Calculated properties

When MnCo3As4 (P2/m) is calculated with r2SCAN, the avg. Bader charge (Mn) is 0.88 e, the avg. Bader charge (Co) is 0.23 e and the avg. Bader charge (As) is -0.39 e. We ran r2SCAN on Pt2Ni3Ta2 (No. 12) and found that its avg. Bader charge (Ta) is 1.55 e, its avg. Bader charge (Ni) is -0.32 e and its avg. Bader charge (Pt) is -1.08 e. We ran r2SCAN on MnNd2BaS5 (No. 140) and found that its avg. Bader charge (Ba) is 1.53 e, its avg. Bader charge (Nd) is 1.95 e, its avg. Bader charge (Mn) is 1.17 e and its avg. Bader charge (S) is -1.32 e. When Co5Mg2P3 (No. 36) is calculated with r2SCAN, the avg. Bader charge (Mg) is 1.65 e, the avg. Bader charge (Co) is -0.10 e and the avg. Bader charge (P) is -0.94 e. When Bi4HfSc3 (No. 65) is calculated with r²SCAN+rVV10, the avg. Bader charge (Sc) is 1.53 e, the avg. Bader charge (Hf) is 1.54 e and the avg. Bader charge (Bi) is -1.53 e. We ran r2SCAN on AlTi4AsN2 (No. 187) and found that its avg. Bader charge (Ti) is 1.47 e, its avg. Bader charge (Al) is -0.85 e, its avg. Bader charge (As) is -1.22 e and its avg. Bader charge (N) is -1.90 e. We ran r²SCAN+rVV10 on C4H3KN2O2S (P2/c) and found that its avg. Bader charge (K) is 0.87 e, its avg. Bader charge (C) is 0.83 e, its avg. Bader charge (O) is -1.29 e, its avg. Bader charge (N) is -1.34 e, its avg. Bader charge (H) is 0.38 e and its avg. Bader charge (S) is -0.09 e. When Ca4ReN5 (I4) is calculated with r2SCAN, the avg. Bader charge (Ca) is 1.45 e, the avg. Bader charge (Re) is 2.27 e and the avg. Bader charge (N) is -1.61 e. When Pu2CsF7 (No. 65) is calculated with r²SCAN+U, the avg. Bader charge (Cs) is 0.94 e, the avg. Bader charge (Pu) is 2.34 e and the avg. Bader charge (F) is -0.80 e. When CoYb2BaO5 (No. 62) is calculated with r²SCAN+U, the avg. Bader charge (Ba) is 1.54 e, the avg. Bader charge (Yb) is 2.09 e, the avg. Bader charge (Co) is 1.27 e and the avg. Bader charge (O) is -1.40 e. When CuPd2Zr3 (No. 123) is calculated with r2SCAN, the avg. Bader charge (Zr) is 1.41 e, the avg. Bader charge (Pd) is -1.52 e and the avg. Bader charge (Cu) is -1.20 e. We ran r²SCAN+rVV10 on C12H10Ho2O16 (No. 2) and found that its avg. Bader charge (Ho) is 2.35 e, its avg. Bader charge (H) is 0.53 e, its avg. Bader charge (C) is 0.87 e and its avg. Bader charge (O) is -1.28 e.